First-principles data

1. gas-phase reaction GaMe2(NEtMe) → GaHMe2 + MeN=CHMe: CCSD(T)//PBE0-D3(BJ) (remark: not checked against measurements) reaction enthalpy at 298 K 128.2 kJ/mol
2. the (413) twin boundary in C11b WSi2: GGA-PBEsol (remark: not checked against measurements) interfacial energy of the grain boundary 2.230 J/m²
3. reaction Ni(Cp)* → Ni(cyclo[CCHCHCHCH])* + H* on Ni-terminated δ-Ni2Si(100) (axes b < a < c): harmonic transition-state theory on optB88-vdW//rev-vdW-DF2 (remark: the same calculation in rev-vdW-DF2 missed its lab check on barriers) log10 of the forward rate constant in s⁻¹ at 200 °C 4.2, log10 of the forward rate constant in s⁻¹ at 300 °C 5.8, log10 of the forward rate constant in s⁻¹ at 400 °C 6.8, log10(k_rev/s⁻¹) at 300 °C, per site at unit coverages 10.9
4. aqueous half-reaction [CrF4(H2O)2]⁻ + e⁻ ⇌ [CrF4(H2O)]²⁻ + H2O: PBE0-D3(BJ)/SMD//B3LYP-D4 with 12 explicit outer waters (remark: the method's mean absolute error on like measurements is 0.19 V) standard potential E° vs. SHE -0.93 V
5. electron-impact dissociative attachment of Rh(O)H gas forming RhH and O⁻: PBE0-D3(BJ)//ωB97X-D3(BJ) (remark: not checked against measurements) reaction threshold energy from thermochemistry at 0 K 2.24 eV
6. O vacancy holding two H in amorphous In-Zn oxide (In:Zn = 1:2), average over sites: HSE06 hybrid DFT (remark: a learned potential made the glass; not checked against measurements; a larger cell would probably lower r2SCAN's barrier at some sites) minimum activation barrier for one-step recombination of two metal-bound H into H2 at charge 0 1.26 eV, minimum activation barrier for one-step conversion of two M–H bonds to one M–H bond and one O–H bond at charge 0 1.14 eV
7. cubic NiAl in Pm-3m, #221, uniaxial deformation normal to the (100) planes, Poisson effect suppressed: r2SCAN meta-GGA (remark: run without spin, though a magnetic state lies lower at the highest stress; past the first instability in r2SCAN) interatomic distance for the most elongated Ni–Ni neighbor pair under 21% tensile strain 3.461 Å, interatomic distance for the most elongated Ni–Ni neighbor pair under 24% tensile strain 3.547 Å, interatomic distance for the most elongated Ni–Ni neighbor pair under 27% tensile strain 3.633 Å, interatomic distance for the most elongated Ni–Ni neighbor pair under 30% tensile strain 3.719 Å, interatomic distance for the most elongated Ni–Ni neighbor pair under 33% tensile strain 3.804 Å, interatomic distance for the most elongated Ni–Ni neighbor pair under 36% tensile strain 3.890 Å
8. a-In–Ga–Zn–O with cation ratio In:Ga:Zn = 4:2:3, O atom (bonded to 1 In, 2 Ga and 1 Zn; to 2 In, 2 Ga and 1 Zn without the defect; 2.80 Å from the defect) at an O vacancy holding one H (charge -1; as H on metal; the missing O was bonded to 2 In and 1 Ga; nearest metals Ga at 1.7 Å, In at 2.1 Å, Zn at 2.7 Å, In at 3.4 Å and Zn at 3.5 Å): r2SCAN meta-GGA (remark: not checked against measurements; a learned potential made the glass; it may ionize in a larger cell; metals trap two of the electrons, and in HSE06 such forms are almost never as stable as charge +1; includes a lasting rearrangement of the glass; without the cell's charged background, about 0.2 eV higher per unit of positive charge; with the core hole its sign may differ) O 1s binding energy shift in the initial-state approximation, relative to the O mean in the pristine film -0.39 eV, ΔEB(O 1s, initial state) with respect to the same site in the defect-free cell -0.19 eV
9. unimolecular decomposition MoFCl⁻ → F + MoCl⁻ in vacuum: ωB97M-V//ωB97X-D3(BJ) (remark: not checked against measurements; a ground state's spin is unsure) 0 K dissociation energy 5.82 eV
10. a Si dangling bond (backed by three O) near the interface of SiO2 on the polar faces of 4H-SiC, 4.6 Å into the amorphous SiO2 from interface 1, the Si face, (0001), of 4H-SiC against SiO2, total charge 0, reaction: Si• + H2O → Si-OH + H: HISS + transition-state theory with a kT/h prefactor (remark: one path at one site in one model; a higher saddle may be missing; not checked against measurements) log10(kf/s⁻¹) with zero-point energy correction at 125 °C 1.9, log10(kf/s⁻¹) with zero-point energy correction at 400 °C 6.6, log10 of the ZPE-corrected reverse rate constant in s⁻¹ at 125 °C -9.2, log10 of the ZPE-corrected reverse rate constant in s⁻¹ at 400 °C 0.0
11. the reaction SiCl3I* → SiCl3* + I* on Si-terminated C49-TiSi2(021) (axes a < c < b): rev-vdW-DF2 (remark: this method missed its lab check) activation barrier relative to the adsorbed reactant 0.09 eV, transition-state energy referenced to the vapour-phase reactant -0.34 eV
12. dissociative ionization of gaseous GaH2(AsH3) to GaH2⁺ + AsH3 + 2e⁻ by electron impact: r2SCAN-D4//ωB97X-D3(BJ) (remark: not checked against measurements) reaction threshold energy from thermochemistry at 0 K 7.60 eV
13. amorphous In-Ga-Zn oxide (In:Ga:Zn = 2:2:1), O atom (bonded to 1 In, 1 Ga and 1 Zn at 1.81 to 2.11 Å), defect-free, quenched sample 3: LAK on r2SCAN geometries (remark: such values missed their lab check; a learned potential made the glass) electric quadrupole coupling constant C_Q of the O-17 nucleus 4.28 MHz
14. SiHI2 adsorbed on Ni/Si-terminated NiSi(111): RPBE//rev-vdW-DF2 (remark: the same calculation in rev-vdW-DF2 missed its lab check; some starts fell apart, so it may be short-lived) reaction energy to form it from the gases HI, SiH4 and H2 -1.67 eV
15. AlN(10-10), with one OH on each top Al and one H on each top N, after replacing 2.2 OH per nm² by Cl, 0.93 nm² slab cell: RPBE//r2SCAN+rVV10 (remark: the starting surface has a lower form) shift of the vacuum level from the unmodified surface, relative to the potential deep in the slab 0.59 eV
16. clean (110) surface of molybdenum, MoCl5 adsorbed on a full inhibitor layer of butanethiol (bound by BuSH → C4H9S* + ½ H2; 5.9 per nm²), 10 Pa gas pressure, 1.54 nm² cell: transition-state theory on optB88-vdW//r2SCAN+rVV10 (remark: not checked against measurements; each molecule is taken to wait as the bound ion; it binds more strongly between the inhibitors; the adsorbed precursor is ionized, so this holds only at about one per cell; with estimated vibrations) log10 of the equilibrium fractional coverage of the molecular (non-dissociated) precursor state at 400 °C, ignoring its reactions -2.4
17. beta-ZrF4 (100), ligand transfer F* + SiCl4 → Cl* + SiFCl3, which hands Cl to a top Zr atom (originally bonded to 6 F), 1.54 nm² slab cell: RPBE//r2SCAN+rVV10 (remark: r2SCAN+rVV10 missed its lab check on barriers) energy barrier from the adsorbed state 1.17 eV, ETS − E_separated reactants 1.84 eV, reverse activation energy from the adsorbed products 1.14 eV, overall barrier height with desorption, max(Ej − Ei) for state j after state i 1.84 eV
18. GaN, K atom occupying a Ga lattice site, M_tot = 0 μ_B at q = +2, M_tot = 1 μ_B at q = +1: HISS (remark: the spin is unsure; may be a broken-symmetry spin state) offset ΔQ of the potential energy curve minima for charge states +2 and +1 2.31 amu^½ Å, largest single-atom relaxation between charge states +2 and +1 0.18 Å
19. electron-impact dissociative attachment of AsOF gas forming AsF and O⁻: ωB97M-V//ωB97X-D3(BJ) (remark: not checked against measurements) reaction threshold energy from thermochemistry at 0 K 4.00 eV
20. Si(001)-(2×1):H surface with SB steps of the rebonded type, bare only at the reaction site, reaction GeH3SiH3(g) → GeH3* + SiH3* (dissociative adsorption) at two neighbouring rebonded atoms at a step's foot (bare Si and bare Si), in-plane supercell area 4.73 nm²: RPBE//r2SCAN+rVV10 (remark: not checked against measurements) adsorption energy prior to reaction, negative for binding 0.06 eV, energy of reaction from isolated reactants to product, at the best site identified -2.10 eV
21. hexagonal InTaSe2 in P-6m2, #187, r2SCAN-optimized geometry: LAK (remark: the lattice has imaginary phonons at 295 K in one or more functionals) specific Sharvin conductance, (0001) plane 0.220 ×10¹⁵ S/m², specific Sharvin conductance, (10-10) plane 0.369 ×10¹⁵ S/m², specific Sharvin conductance, (11-20) plane 0.367 ×10¹⁵ S/m², specific Sharvin conductance, (10-11) plane 0.372 ×10¹⁵ S/m²
22. diffusion of the Al vacancy along the coincidence interface of Al-terminated θ-CuAl2(001) with O-terminated α-quartz SiO2(0001), matched at 3:5 surface cells, rotated by 15°, SiO2 strained by 3.5% and -0.4%: GGA-PBEsol (remark: the same calculation in r2SCAN missed its lab check; an idealized interface; may depend on the cell's width) segregation energy referenced to the identical defect in bulk CuAl2 (negative values favor segregation) -1.30 eV
23. gas-phase dissociation Ti(allyl)Cl3 → TiCl3 + allyl: r2SCAN-D4//ωB97X-D3(BJ) (remark: not checked against measurements) bond strength (BDE, 0 K) 1.84 eV
24. SiH3F(a) → SiH2F(a) + H(a) on the (110) face of CsCl-prototype RuSi terminated by both Ru and Si: harmonic transition-state theory on optB88-vdW//rev-vdW-DF2 (remark: the same calculation in rev-vdW-DF2 missed its lab check on barriers; it probably has a faster way to split) log10 of the forward rate constant in s⁻¹ at 200 °C 10.0, log10 of the forward rate constant in s⁻¹ at 300 °C 10.6, log10 of the forward rate constant in s⁻¹ at 400 °C 11.1, log10(k_rev/s⁻¹) at 300 °C, per site at unit coverages 10.1, log10 of the reactive uptake coefficient per gas-surface collision at T = 300 °C 0.0
25. CuCl2(001), reaction CuH2* → Cu vacancy + CuH2(g) at a top Cu atom (originally bonded to 4 Cl), 1.67 nm² slab cell: rev-vdW-DF2//r2SCAN+rVV10 (remark: not checked against measurements; a lower magnetic state may exist; a state may be metastable; an electron also moves, which the equation doesn't show; electrons also move or pair; includes a rearrangement of the surface; its electronic state is in doubt) energy to desorb the etch product 4.41 eV
26. AlP in F-43m, intrinsic stacking fault on (111), repeated every 44 Å: r2SCAN meta-GGA (remark: not checked against measurements; a shift away from the gap comes only from the repetition) computed narrowing of the energy gap Eg -0.015 eV, ΔEv relative to the perfect crystal 0.024 eV, conduction band minimum relative to that of the pristine bulk 0.039 eV
27. gas-phase dissociation BMeF⁺ → BMe + F⁺: ωB97M-V//ωB97X-D3(BJ) (remark: not checked against measurements) 0 K dissociation energy 16.54 eV
28. α-In2Se3-type monolayer of Ga2S3 in its polar form, the polar form is taken with its fourfold metal below and sixfold above, doped by two symmetric gates, carriers at 300 K, atoms held fixed: GGA-PBEsol (remark: not checked against measurements; rough if the carriers fill a light pocket) EF − E_VBM at a hole doping of 10×10¹³ cm⁻² -52 meV, EF − E_VBM at a hole doping of 3×10¹³ cm⁻² 4 meV, EF − E_VBM at a hole doping of 1×10¹³ cm⁻² 39 meV, Fermi level (CBM set to zero) when doped with 1×10¹³ electrons per square centimetre -6 meV, Fermi level (CBM set to zero) when doped with 3×10¹³ electrons per square centimetre 48 meV
29. polar orthorhombic (Pca21) ZrO2 with Al on 6.25% of the cation sites and F on 3.12% of the anion sites, fully relaxed Zr30Al2O62F2 supercell, one special quasi-random structure: DFT-LDA (remark: not checked against measurements) one third of the trace of the optical dielectric tensor 5.31
30. gas-phase dissociation Se(OH)(OMe) → Se(OMe) + OH: CCSD(T)//ωB97X-D3(BJ) (remark: not checked against measurements) bond strength (BDE, 0 K) 2.90 eV
31. hexagonal ScAuAl in P-62c, #190, r2SCAN-optimized geometry: r2SCAN meta-GGA specific Sharvin conductance, (0001) plane 0.372 ×10¹⁵ S/m², specific Sharvin conductance, (10-10) plane 0.192 ×10¹⁵ S/m², specific Sharvin conductance, (11-20) plane 0.186 ×10¹⁵ S/m², specific Sharvin conductance, (10-11) plane 0.316 ×10¹⁵ S/m²
32. cubic BN in F-43m, #216, Sb atom occupying a B lattice site, +2 charge state, 1 × 10²⁰ defects per cm³, at 300 K within the relaxation time approximation, excluding scattering by free carriers: HSE06 (partly with r2SCAN force constants) + T-matrix and Boltzmann transport (remark: the same calculation in r2SCAN missed its lab check on dopants that give free carriers; the defect's scattering is probably a little low; from a small supercell, whose images affect the defect strongly) frequency below which phonons contribute 50% of κL 12 THz, phonon mean-free-path threshold below which 50% of heat conduction occurs 84 nm